Calculated properties

We ran rSCAN on gallium on the chromium site in a sheet of GeCrTe3 (1/6 substitution) and found that its electron affinity is 4.69 eV.

When neutral interstitial rhodium in ordered Ba0.5Sr0.5Rh2Ge2 (space group C2/m) (periodic cell with 30 atoms) is calculated with DFT (PBEsol), the density of states within about 0.4 eV of the Fermi level is 0.358 states/eV per atom.

We ran r2SCAN meta-GGA on a nanosheet of Cr3AlO4Cl4 (space group Amm2) (layer number N = 1) and found that its calculated band gap is 1.73 eV.

When W is calculated with DFT (PBEsol), the density of states within about 0.4 eV of the Fermi level is 0.458 states/eV per atom, the shear modulus (Hill average) is 143.7 GPa, the Young's modulus (Hill average) is 375.7 GPa, the elastic constant C11 is 533.4 GPa, the elastic constant C12 is 219.8 GPa and the elastic constant C44 is 135.6 GPa. Experimentally, it has a shear modulus of 160 GPa (isotropic-solid value), a Young's modulus of 415 GPa (293 K), a C11 of 501 GPa (bcc), a C12 of 200 GPa (single crystal, 298 K) and a C44 of 160.72 GPa (bcc, single crystal, 300 K, adiabatic).